* alpha-quartz SiO2 (P3221), C on O's site next to P on Si's site, charge +1, spin 1, about C1 symmetry, nucleus: Si with 3 O at 1.60 to 1.61 Å and 1 C at 1.82 Å, 1.82 Å from the atom with the most spin: HSE06 site spin magnetisation (Voronoi-cell integration) 0.018 electrons, s-orbital spin population in the atom's PAW sphere -0.007 electrons, p-orbital spin population in the atom's PAW sphere -0.009 electrons, integrated d spin density inside the atomic PAW sphere 0.010 electrons
* a-HfO2 with a surface OH coverage of 6.7 per nm², 1,3-dimethylimidazol-2-ylidene adsorbed, 1.19 nm² surface unit cell: r2SCAN+rVV10 (remark: not checked against measurements; one patch of a glass that a learned potential made) molecular adsorption energy (negative if bound) -1.70 eV
* reaction CO* → C* + O* on Si-terminated C54-TiSi2(111) precovered with 13.2 Si per nm², 1.36 nm² surface supercell: r2SCAN+rVV10//rev-vdW-DF2 (remark: the same calculation in rev-vdW-DF2 missed its lab check on clean surfaces' barriers; the surface itself rearranges; the search may have missed a lower arrangement of the layer; the clean surface's value is doubtful) transition-state destabilization relative to the clean surface, both energies referenced to the gas (positive = less stable) -0.42 eV
* the gas-phase dissociative ionization e⁻ + BH(NHMe)2 → B(NHMe)2⁺ + H + 2 e⁻: CCSD(T)//ωB97X-D3(BJ) (remark: not checked against measurements) thermochemical threshold at 0 K 9.96 eV
* clean copper (111) versus OH-terminated amorphous HfO2 (6.7 OH/nm²), initial uptake of MoO2Cl2 after the inhibitor pyridine (100 Pa; a layer with a one-molecule gap in each cell wherever it stays), p_precursor = 10 Pa: transition-state theory on rev-vdW-DF2//r2SCAN+rVV10 (no better than guessing on published processes) (remark: this method missed its lab check on sticking probabilities; first steps on ideal surfaces, not a film's selectivity; one patch of a glass that a learned potential made; the limits are for a further step that takes 1 s or no time; this approach missed its lab check on selectivity) lower estimate of log10 of the relative uptake rate, Cu(111) vs. HfO2, at T = 250 °C -6.0, lower estimate of log10 of the relative uptake rate, Cu(111) vs. HfO2, at T = 400 °C -8.4, lower estimate of log10 of the relative uptake rate, Cu(111) vs. HfO2, at T = 550 °C -9.5, upper limit of the common logarithm of the uptake rate on Cu(111) divided by that on HfO2, 250 °C 0.0, upper limit of the common logarithm of the uptake rate on Cu(111) divided by that on HfO2, 400 °C -0.1, upper limit of the common logarithm of the uptake rate on Cu(111) divided by that on HfO2, 550 °C -0.1
* Pca2_1 HfO2:(Gd,Ce) with 6.25% Gd and 3.12% Ce on the cation sublattice and 1.56% charge-compensating V_O on the O sublattice, cell and ions relaxed to zero stress, single Hf29Gd2CeO63 SQS cell: r2SCAN+rVV10 average dynamical charge of Gd, Born (transverse) 4.05 e, average dynamical charge of Hf, Born (transverse) 5.19 e, average dynamical charge of Ce, Born (transverse) 5.24 e, average dynamical charge of O, Born (transverse) -2.60 e
* Si32P4O74 model of phosphosilicate glass with one phosphorus atom per eight silicon atoms, reaction P-O + H2O → P-OH + H-O of one molecule with one P-O bond, TS for a single representative bond with d(P–O) = 1.57 Å, ∠P–O–Si = 132°, attacked P bonded to 4 O, leaving O to 1 P + 1 Si: r2SCAN+rVV10 (remark: the glass is a bond-switching model; the highest of 2 saddles; the H passes by way of another atom; a higher saddle may lie on the way) imaginary-mode wavenumber with the rest of the host held rigid 806 cm⁻¹, distance between the attacked P and the leaving O 1.61 angstrom, d(P–O) between the attacked atom and the O from the molecule 2.01 angstrom, separation of the migrating hydrogen from the molecule-derived oxygen 1.35 angstrom, O···H distance (leaving atom to transferred atom) 3.23 angstrom
* the gas-phase reaction InMe2(NMe2) → InMe(NMe2) + Me: a collision-limit estimate on r2SCAN-D4//PBE0-D3(BJ) (remark: not checked against measurements) log10 of an upper bound on the high-pressure rate constant in s⁻¹ at 200 °C -8.2, log10 of an upper bound on the high-pressure rate constant in s⁻¹ at 300 °C -3.5, log10 of an upper bound on the high-pressure rate constant in s⁻¹ at 400 °C -0.3
* amorphous InGaZnO_x (In/Ga/Zn molar ratio 3/1/1), O atom (bonded to 2 In, 1 Ga and 1 Zn; 3.92 Å from the defect) at an O vacancy holding one H (charge -1; as H on metal; the missing O was bonded to 3 In; nearest metals In at 1.8 Å, In at 1.9 Å, In at 2.1 Å, Ga at 3.5 Å and In at 3.7 Å): HSE06 on r2SCAN geometries (remark: such values missed their lab check; a learned potential made the glass; it may ionize in a larger cell; metals trap two of the electrons, and in HSE06 such forms are almost never as stable as charge +1; the sign means little, as η is near 1) ¹⁷O quadrupole coupling constant (C_Q) -1.90 MHz
* SiFI3* → SiFI2* + I* on the Si-terminated (10-11) surface of hexagonal MoSi2: harmonic transition-state theory on RPBE//rev-vdW-DF2 (remark: an adsorbate has partly split; the surface itself rearranges) log10 of the reverse rate coefficient in s⁻¹ per surface site at 300 °C, for unit coverages of the reacting species -1.2
* La2Rh7 (R-3m, #166), geometry optimized at the r²SCAN level: PBEsol + Boltzmann transport with a constant mean free path (remark: the same calculation in r2SCAN missed its lab check; so anisotropic that a polycrystal's value can lie far from the mean) single-band carrier concentration at 295 K from the absolute value of the mean RH 7.11 ×10²² cm⁻³, 295 K Hall mobility per nm of MFP 0.639 cm²/Vs
* amorphous InGaZnO_x (In/Ga/Zn molar ratio 1/3/2), Zn atom (bonded to 4 O; 2.47 Å from the defect) at interstitial H (charge -1; as a hydroxyl; nearest metals Zn at 2.4 Å, Zn at 2.5 Å, Zn at 2.8 Å, In at 2.9 Å and Ga at 2.9 Å): HSE06 on r2SCAN geometries (remark: such values missed their lab check; a learned potential made the glass; metals trap two of the electrons, and in HSE06 such forms are almost never as stable as charge +1) C_Q(⁶⁷Zn) -18.2 MHz
* amorphous InGaZnO4, O atom (bonded to 1 In, 1 Ga and 1 Zn; 2.65 Å from the defect) at interstitial H (charge -1; as H on metal; nearest metals Ga at 1.8 Å, In at 2.0 Å, Zn at 2.3 Å, Ga at 2.9 Å and In at 3.2 Å): HSE06 on r2SCAN geometries (remark: such values missed their lab check; a learned potential made the glass; usually not the lowest form at this charge; includes a lasting rearrangement of the glass) ¹⁷O quadrupole coupling constant (C_Q) 5.68 MHz
* wurtzite Al0.75Sc0.25N with Mg on 2.08% of the cation sites and Hf on 2.08% of the cation sites, stress-free, one quasi-random Al34Sc12HfMgN48 cell: r2SCAN+rVV10 volume per cation 22.70 Å^3, ratio of lattice constants c/a 1.549, u_avg (wurtzite internal parameter) 0.3916
* diamond cubic Si (Fd-3m), Sb on Si's site next to interstitial Cl, net spin 1 μB at charge +1 and 0 μB at charge 0, in a metastable form at charge +1: HISS (remark: it has rearranged away from the named sites; one charge is never the lowest (negative U); the pair isn't bound at some charges; such values missed their lab check) vertical PL energy, conduction band electron captured by the defect at q = +1 0.57 eV, vertical absorption energy for exciting an electron from the defect at charge 0 to the conduction band 0.94 eV, vertical emission energy for radiative hole capture at charge state 0 0.48 eV, vertical optical ionization energy, hole to the valence band, initial charge state +1 0.85 eV
* a-Si3N4, reaction Si-N + H2 → Si-H + H-N of one molecule with one Si-N bond, single typical site: bond length 1.75 Å, Si under attack with 4 N neighbors, departing N with 3 Si neighbors and angles to the bond of 113° and 123°: r2SCAN on r2SCAN+rVV10 geometries (remark: the same calculation in r2SCAN+rVV10 missed its lab check on reaction energies; a learned potential made the glass; the attacked bond doesn't fully break) energy of reaction from the separated gas molecule and glass, negative when energetically favored 1.22 eV
* clean (0001) face of Al2O3 in the alpha phase, Si atom (in H5Si2; bonded to 2 H and Si, and to O of the surface) of reacted Si2H6 (split into H5Si2 (on O) and H (on Al)), surface coverage 0.73 nm⁻²: HSE06 ΔSCF on r2SCAN+rVV10 geometries (remark: not checked against measurements; other products may be lower) ΔBE(Si 2p3/2) vs. Si bonded to 3 H and Si in Si2H6(g) 0.46 eV
* Ru(0001) (clean surface), reaction OctSH → C8H17S* + H* (by C-H scission; OctSH = 1-octanethiol), 1.57 nm² surface unit cell: r2SCAN+rVV10 partial charge of the reacting Ru atom at the transition state from Bader analysis 0.06 e, partial charge of the reacting C atom at the transition state from Bader analysis -0.22 e, partial charge of the reacting H atom at the transition state from Bader analysis 0.00 e
* one tantalum atom on an unsupported 1T-SnS2 monolayer with two sulfur vacancies, one on each side, at the closest possible distance: rev-vdW-DF2 on r2SCAN+rVV10 geometries (remark: not checked against measurements; a lower state that displaces an atom of the sheet isn't counted) energy barrier for passing through the monolayer from its lowest-energy site 0.81 eV
* reaction YOCl(g) → YCl(g) + O(g): PBE0-D3(BJ)//ωB97X-D3(BJ) (remark: not checked against measurements) bond dissociation energy at 0 K 6.66 eV
* aqueous-phase ligand substitution ([MoO3(OH)]⁻ + Cl⁻ + H⁺ ⇄ [MoO3Cl]⁻ + H2O): r2SCAN-D4/SMD//B3LYP-D4 with no outer waters and a literature proton hydration energy (remark: not checked against measurements, and ωB97M-V/SMD's mean absolute error on binding constants is 8.1 log units) log10 equilibrium constant (25 °C) 7.1
* aqueous [Ti(H2O)7]⁴⁺, capped trigonal prismatic, singlet: ωB97M-V/SMD//B3LYP-D4 with no outer waters Ti IAO atomic charge 1.71 e, average net charge per water ligand from IAO population analysis 0.33 e, partial charge on the most positive H atom from intrinsic atomic orbital analysis 0.476 e
* In-Zn-O in the amorphous phase (In:Zn at. ratio 1:3), O atom (bonded to 3 In and 1 Zn at 1.98 to 2.19 Å), defect-free quenched configuration #2: HSE06 on r2SCAN geometries (remark: such values missed their lab check; a learned potential made the glass) ¹⁷O quadrupole coupling constant (C_Q) -1.54 MHz
* CaSi2 (R-3m, #166), off-stoichiometric, +0.2 at.% Ca: PBEsol + dilute-defect thermodynamics (remark: the same calculation in r2SCAN missed its lab check on diffusion in compounds; a lower path may exist) c-axis effective activation energy for diffusion mediated by Ca vacancies at 300 °C, E_f + Em 7.80 eV, c-axis effective activation energy for diffusion mediated by Si vacancies at 300 °C, E_f + Em 4.63 eV, effective diffusion activation energy parallel to c at 300 °C, divacancy mechanism, including formation and migration terms 6.13 eV, apparent activation energy for diffusion parallel to c by the Ca interstitial mechanism at 300 °C, formation and migration energies combined 4.90 eV